Computed values

* K2U2ZrSe6 in C2/m: r2SCAN+rVV10 density of states at the Fermi level with spin-orbit coupling 0.13 per eV per atom
* monoclinic Mg2ScO2(PO4) in C2/c: r²SCAN abs(CQ) for Sc 52.0 MHz, frequency of the uppermost Sc NQR line 10.8 MHz, EFG Vzz (P) 0.59 ×10²¹ V/m², asymmetry parameter η of the P EFG tensor 0.42
* Sc2IrGa3 in P63/mmc: r²SCAN elastic tensor component C11 223 GPa, elastic tensor component C12 70.2 GPa, elastic tensor component C13 86.8 GPa, elastic tensor component C33 276 GPa, elastic tensor component C44 114 GPa
* orthorhombic manganese(II) selenide (MnSe) in Amm2: r²SCAN hole mass along the a-axis 0.33 m0, hole effective mass along [001] 8.2 m0
* orthorhombic La3Ag in Imm2: r²SCAN average Bader charge of La 0.47 e, average Bader charge of Ag -1.42 e
* CsGd(SO4)2 in P-3: r²SCAN conduction-band density-of-states effective mass 31 m0, 300 K effective density of conduction-band states NC 4.2e+21 per cm³, spacing of the two lowest conduction bands in the spin channel of the CBM 0.05 eV, E_CBM(opposite spin) − E_CBM 1.43 eV, hole effective mass mh* 12 m0, valence-band density-of-states effective mass 21 m0
* tetragonal CaCuAuGa2 in I-4m2: r²SCAN (remark: metallic, and in good metals electrons carry most of the heat) B/G 3.95, compressional wave velocity 3.69 km/s, speed of sound (transverse waves) 1.61 km/s, mean sound speed 1.81 km/s, Debye temperature θD 203 K, κL,min 0.54 W m⁻¹ K⁻¹
* monoclinic BaZnSbF7 in P2_1/c, 121Sb Mössbauer resonance: r²SCAN Sb isomer shift relative to InSb -8.95 mm/s, Sb quadrupole coupling constant 9.87 mm/s, EFG Vzz (Sb) -22.5 ×10²¹ V/m², asymmetry parameter η of the Sb EFG tensor 0.24
* orthorhombic Ni9AlB8 in Cmcm: r²SCAN plasma frequency ωp 1.98 eV, √⟨v_F²⟩ 1.58 ×10⁵ m/s, ρ0 × λ 21.5 ×10⁻¹⁶ Ω m², plasma frequency along the direction where it is lowest 1.85 eV, ħω_p (max) 2.05 eV, resistivity scaling figure of merit ρλ for the best axis 20.3 ×10⁻¹⁶ Ω m²
* Li3Ni3IO8 in R-3m: HSE06 calculated VBM–CBM gap 2.72 eV
* hexagonal BaGeSi3O9 in P-6c2: r²SCAN conduction-band density-of-states effective mass 0.55 m0, 300 K effective density of conduction-band states NC 1e+19 per cm³, energy separation to the next conduction band 1.28 eV, hole effective mass mh* 2.9 m0, valence-band density-of-states effective mass 6.9 m0, effective DOS Nv (T = 300 K) 4.5e+20 per cm³
* K3TlAc2O6 in C2/m: r²SCAN VB1–VB2 splitting 0.00 eV
* SrCa2Mg2In2 in R-3m: r²SCAN plasma frequency ωp 1.94 eV, √⟨v_F²⟩ 4.31 ×10⁵ m/s, ρ0 × λ 60.5 ×10⁻¹⁶ Ω m², plasma frequency along the direction where it is lowest 1.85 eV, ħω_p (max) 1.98 eV, resistivity scaling figure of merit ρλ for the best axis 57.7 ×10⁻¹⁶ Ω m²
* trigonal ordered Cs0.5Li0.5InI4 in P-3: r2SCAN+rVV10 centroid of the occupied I 5p PDOS (E_VBM = 0) -1.24 eV
* orthorhombic KYbMo2O8 in Pbcn: r²SCAN magnetization M 0.08 Bohr magnetons per atom
* tetragonal ScCu4Zn4 in I4/mmm: r²SCAN average Bader volume of Sc 10.2 Å3, average Bader volume of Cu 14.4 Å3, average Bader volume of Zn 13.8 Å3
* monoclinic ErI2Br in C2/m: r2SCAN+rVV10 electron effective mass 1.10 m0
* triclinic Zn2CrTa2O8 in P-1: r2SCAN+U Cr spin moment magnitude (with SOC) 3.07 Bohr magnetons
* V4AlGeC2 in P-6m2: r²SCAN CIELAB lightness L* 75, CIELAB a* (+ red, − green) 0.00, b* (CIELAB color) 0.00, chroma C* 0.00
* tetragonal NbMnRh6 in P4/mmm: r²SCAN magnetization M 0.00 Bohr magnetons per atom
* orthorhombic Ba3Pd2Zn3 in Cmcm: r²SCAN bare Drude plasma energy 2.56 eV, lowest unscreened intraband plasma energy over electric-field directions 1.89 eV, lowest plasmon energy 6.86 eV, Q_LSP (−ε′/ε″) at 633 nm 0.51, solar absorptance at zero transmittance 40 %, visible transmittance T_vis at a film thickness of 10 nm 35 %
* K3Cu2HP4O14 in P-1: r²SCAN shear modulus μ 25.7 GPa, modulus of elasticity 64.7 GPa, ν 0.26, density ρ 3.05 g cm⁻³, modulus of hydrostatic compression 36.9 GPa, AU 2.3
* Ba2CuAsP in Pmmn: r2SCAN+rVV10 volume 28.5 Å³ per atom
* tetragonal Mn3Pd4Al in I4/mmm: r²SCAN real part of the dielectric function at 633 nm -0.80, absorptive part ε2 of the complex permittivity for 633 nm light 22